| Compound | Symmetry | Case | Theory | Remark | Result | experiment |
|---|---|---|---|---|---|---|
| Mg6Zn4In3Te14 | P-3m1 | - | r2SCAN+rVV10 | - | total magnetic moment per atom 0.0 μ_B/atom | - |
| Ac3AsSe3 | R3c | (11-20) surface | r2SCAN meta-GGA | - | IP 4.6 eV | - |
| Ba4Sr2Ti2V3O16 | I4/mmm | - | r2SCAN meta-GGA | - | compression modulus 164 GPa | - |
| KNa5(C2O4)3 | P-1 | (13-1) surface | r2SCAN+rVV10 | - | IP 5.8 eV | - |
| Cu3Te2 (001) | P2_1/m | - | the study of adsorption in HSE06 (starting from r2SCAN's structures) | - | HSE06 ΔE_ads(H) 0.71 eV; ΔE_ads(CO) at the HSE06 level -0.26 eV; HSE06 adsorption energy of H relative to that of CO 0.97 eV | - |
| NaBiO3 | P-31c | - | r2SCAN+rVV10 | - | total magnetic moment per atom 0.0 μ_B/atom | - |
| Cu3Sn | Cmcm | H at an interstitial site (H(i)) | r2SCAN meta-GGA | - | H binding energy (one added atom) -0.61 eV; volume change on inserting one H atom 2.6 Å3; change in total magnetic moment of the cell on adding one H atom 0.00 Bohr magnetons | - |
| ScInO | R-3m | neutral O vacancy, O-rich | r2SCAN meta-GGA | - | energy of formation 6.3 eV | - |
| Mn3Rh4PdAgIn3 | P4/nmm | - | r2SCAN meta-GGA | - | maximum atomic magnetic moment μ_max 4.09 Bohr magnetons; saturation magnetization 0.84 T; spin polarization ratio at the Fermi energy (absolute value) 3 % | - |
| Ni2PtP (112) | Cmcm | slab: large | r2SCAN meta-GGA | - | H2O adsorption energy using the regularized-restored SCAN (r²SCAN) functional -0.70 eV; NH3 adsorption energy using the regularized-restored SCAN (r²SCAN) functional -1.15 eV; E_ads(H2O) − E_ads(NH3) (r2SCAN) 0.44 eV | - |
| La3Mg3Ni2Al | P-62m | - | DFT (PBEsol) | - | compression modulus 57 GPa | - |
| Ba4Ag3Si20 (110) | P-43n | - | r2SCAN meta-GGA | - | γ_surf 0.9 J m-2 | - |
| Hf11N12 | R-3m | (0001) surface | r2SCAN meta-GGA | on (0001), O next to Hf, H to N | H2O dissociated-state energy with the fragments next to each other (r2SCAN meta-GGA) -1.76 eV | - |
| NaSr4SiS4 | C2 | - | HSE06 hybrid DFT | - | theoretical Eg 1.4 eV | - |
| MoNF | Pmma | - | r2SCAN meta-GGA | - | compression modulus 234 GPa | - |
| ScNbSi | Pnma | - | DFT (PBEsol) | - | volume 18 Å³ per atom | - |
| Ni2Pd6CuAu3Al6 | Cm | - | r2SCAN meta-GGA | - | volume 14 Å³ per atom | - |
| NiCoO2 | R-3m | - | r2SCAN+U | - | compression modulus 203 GPa | - |
| anti-bixbyite Mg3As2 | - | without spin polarization | r2SCAN+rVV10 | - | theoretical smallest direct gap 1.80 eV | Mg3As2 (cubic, Ia-3): band gap = 2.6 eV |
| CoIrP4 | P21 | - | r2SCAN meta-GGA | - | volume 14 Å³ per atom | - |
| In9Ga4BiP12 | R3 | - | r2SCAN meta-GGA | - | total magnetic moment per atom 0.0 μ_B/atom | - |
| AgInW2O8 | P2/c | - | HSE06 hybrid DFT | - | total magnetic moment per atom 0.0 μ_B/atom | - |
| LiBaSrBiSe | P4/nmm | - | r2SCAN meta-GGA | - | total magnetic moment per atom 0.0 μ_B/atom | - |
| ordered CsBa0.5Ca0.5H3 | Fm-3m | - | r2SCAN meta-GGA | - | ρ 3.23 g/cm^3; energy above the convex hull of competing phases 44 meV atom⁻¹; atomisation energy per atom 2.41 eV per atom | - |